Calculated properties

compound & space group & method & cell volume per atom [Å³/atom] \\
\hline
BaGeSnSr & Amm2, #38 & r2SCAN meta-GGA & 34.3 \\